r²SCAN+rVV10 run on potassium mercury palladium bromide (KHg₂PdBr₈) [P1̄, No. 2] finished: maximum spin moment within an atomic sphere = 0.49 Bohr magnetons
r²SCAN run on BPSe₄ [I4̄, No. 82] finished: 11 component of the elastic stiffness tensor in Voigt notation = 62.7 GPa, 12 component of the elastic stiffness tensor in Voigt notation = -0.1 GPa, 13 component of the elastic stiffness tensor in Voigt notation = 29.0 GPa, 33 component of the elastic stiffness tensor in Voigt notation = 56.3 GPa, 44 component of the elastic stiffness tensor in Voigt notation = 36.3 GPa, 66 component of the elastic stiffness tensor in Voigt notation = 16.7 GPa